Computed values

formula & theory & result \\
\hline
Ca4Bi2O(001) covered by TiH2(101) & r2SCAN+rVV10 & minimum interfacial distance 2.29 Å; dipole potential step across the interface 1.02 eV \\
Ta2O5(100) covered by Zr3O(0001) & r2SCAN+rVV10 & minimum interfacial distance 2.09 Å; dipole potential step across the interface 0.07 eV \\
Ta2O5(100) covered by YH2(111) & r2SCAN+rVV10 & minimum interfacial distance 2.00 Å; dipole potential step across the interface -1.65 eV \\
P63/mmc Hf2S(0001) on Pnna BiTaO4(010) & r2SCAN+rVV10 & minimum interfacial distance 1.98 Å; dipole potential step across the interface 2.18 eV \\
SrZnF4(101) covered by PdHg(101) & r2SCAN+rVV10 & minimum interfacial distance 2.31 Å; dipole potential step across the interface -0.61 eV \\
ScAlN2(110) [wurtzite (10-10)] covered by Pt(110) & r2SCAN+rVV10 & minimum interfacial distance 2.08 Å; dipole potential step across the interface 1.82 eV \\
P4/mbm Mo3B2(201) on Fd-3m C(110) & r2SCAN+rVV10 & minimum interfacial distance 1.63 Å \\
P-62m TaN(10-11) on P-43m Cu3TaSe4(110) & r2SCAN+rVV10 & minimum interfacial distance 1.87 Å; dipole potential step across the interface -0.19 eV \\
MoO3(100) covered by Ni2In3(0001) & r2SCAN+rVV10 & minimum interfacial distance 1.97 Å; dipole potential step across the interface -2.25 eV \\
CaBr2(100) covered by Cu3Sn(001) & r2SCAN+rVV10 & minimum interfacial distance 2.61 Å; dipole potential step across the interface -1.00 eV \\
InPO4(112) covered by HoTe(100) & r2SCAN+rVV10 & minimum interfacial distance 2.06 Å; dipole potential step across the interface -1.53 eV \\
Sb2Se3(100) covered by Fe3Si(110) & r2SCAN+rVV10 & minimum interfacial distance 2.35 Å; dipole potential step across the interface 0.27 eV \\
cubic CdSe(100) covered by CoPt(001) & r2SCAN+rVV10 & minimum interfacial distance 2.40 Å; dipole potential step across the interface -1.73 eV \\
CdO(100) covered by ZrW2(100) & r2SCAN+rVV10 & minimum interfacial distance 1.95 Å; dipole potential step across the interface 0.05 eV \\
Fm-3m Pb(110) on P-4m2 InGaAs2(100) [zincblende (110)] & r2SCAN+rVV10 & minimum interfacial distance 2.81 Å; dipole potential step across the interface -0.78 eV \\
CdZnTe2(100) [zincblende (110)] covered by TiRe(110) & r2SCAN+rVV10 & minimum interfacial distance 2.52 Å; dipole potential step across the interface 0.54 eV \\
Pm-3m AuZn(100) on Pbcm PbO(100) & r2SCAN+rVV10 & minimum interfacial distance 2.89 Å; dipole potential step across the interface 1.16 eV \\
I4/mmm MoSi2(001) on Fm-3m NaI(100) & r2SCAN+rVV10 & minimum interfacial distance 3.02 Å; dipole potential step across the interface 0.89 eV \\
CaO2(001) covered by CuAl2(110) & r2SCAN+rVV10 & minimum interfacial distance 1.69 Å; dipole potential step across the interface 0.64 eV \\
Fm-3m TiN(100) on R-3m Al4C3(0001) & r2SCAN+rVV10 & minimum interfacial distance 2.06 Å; dipole potential step across the interface -0.22 eV \\
BaTe2(112) covered by Fe2B(101) & r2SCAN+rVV10 & minimum interfacial distance 2.50 Å; dipole potential step across the interface 0.68 eV \\
SnO(001) covered by hexagonal La(0001) & r2SCAN+rVV10 & minimum interfacial distance 3.19 Å; dipole potential step across the interface -0.58 eV \\
BiFeO3(11-20) covered by Co2FeSi(110) & r2SCAN+rVV10 & minimum interfacial distance 1.85 Å; dipole potential step across the interface -0.24 eV \\
GeSb2Te4(0001) covered by LaPd3(111) & r2SCAN+rVV10 & minimum interfacial distance 2.66 Å; dipole potential step across the interface -1.24 eV \\